NaAcS2 in R-3m, (10-14) surface | r²SCAN+rVV10 | surface energy 0.5 J/m2
Ge2SeS in R3m, (10-14) surface | DFT-r2SCAN | surface energy 0.2 J/m2
Cs₂CdSnTe₄ in Fddd, (013) face | r²SCAN+rVV10 | surface energy 0.2 J/m2
Rh₂Sn₃S₃ in R3̄, (011̄2) face | r²SCAN+rVV10 (remark: may be polar) | surface energy 1.3 J/m2
Li₂BaGeS₄ in I4̄2m, (101) face | DFT-r2SCAN | surface energy 0.6 J/m2
ZnMoN2 in P63mc, (10-12) surface | DFT-r2SCAN (remark: may be polar) | surface energy 2.1 J/m2
ThCu5Sn in Pnma, (102) surface | r²SCAN+rVV10 | surface energy 1.8 J/m2
Hg₃WO₄ in C2/c, (221̄) face | r²SCAN+U | surface energy 0.2 J/m2
CsGeH₃ in P2₁/m, (112̄) face | r²SCAN+rVV10 | surface energy 0.2 J/m2
Na₂PdSe₂ in Cmc2₁, (021) face | r²SCAN+rVV10 | surface energy 0.5 J/m2
Co₃RhSn₃Ge₃Te₆ in R3, (101̄1) face, non-spin-polarized | DFT-r2SCAN (remark: may be polar) | surface energy 0.7 J/m2
Fe₂PdPt in P4/mmm, (101) face | DFT-r2SCAN | surface energy 2.1 J/m2
ordered Sr₂.₅Ca₀.₅PbO₄ in I4̄2m, (301) face | DFT-r2SCAN | surface energy 0.6 J/m2
wurtzite FeN, (213̄0) face, non-spin-polarized | DFT-PBEsol | surface energy 1.6 J/m2
beta-Ca₃N₂, (0001) face | DFT-r2SCAN | surface energy 0.9 J/m2
RbKPdP2 in Cmc21, (100) surface | r²SCAN+rVV10 | surface energy 0.5 J/m2
Nd3Bi2O2 in I4/mmm, (107) surface | r²SCAN+rVV10 | surface energy 0.9 J/m2
Na3BiSb2Se6 in P-1, (12-1) surface | DFT-r2SCAN | surface energy 0.3 J/m2
Al6TeO12 in P-1, (100) surface | DFT-r2SCAN | surface energy 1.6 J/m2
Zr₃Co₃CuSnBi₂ in Imm2, (001) face, non-spin-polarized | r²SCAN+rVV10 (remark: may be polar) | surface energy 1.9 J/m2
ScTiRu₂ in Fm3̄m, (110) face | DFT-PBEsol | surface energy 2.4 J/m2
Pb3Ce4Zr3O20 in Pmm2, (051) surface | DFT-r2SCAN | surface energy 0.9 J/m2
V₂MoH in I4̄m2, (105) face | DFT-r2SCAN | surface energy 2.7 J/m2
Fe2Al2SiB6 in Cmmm, (111) surface | DFT-PBEsol | surface energy 1.5 J/m2
Pt₂SnO₆ in P2₁/c, (011) face | DFT-r2SCAN | surface energy 1.7 J/m2
Li₂Ti₃Pd₂CuIn₃ in I4̄m2, (105) face | DFT-r2SCAN (remark: may be polar) | surface energy 1.6 J/m2
TlSc₂PS₂ in P3̄m1, (0001) face | DFT-r2SCAN | surface energy 0.2 J/m2
Tl₂Ta₃NbO₁₁ in C222₁, (100) face | DFT-r2SCAN | surface energy 0.8 J/m2
MgAl₃GeN₅ in P2₁, (102̄) face | DFT-PBEsol | surface energy 2.0 J/m2
TaReB in Ima2, (010) face | DFT-r2SCAN | surface energy 3.2 J/m2
(SF₃)(BF₄) in P23, (210) face | r²SCAN+rVV10 | surface energy 0.1 J/m2
SiI₂ in R3̄m, (0001) face | r²SCAN+D4 | surface energy 0.1 J/m2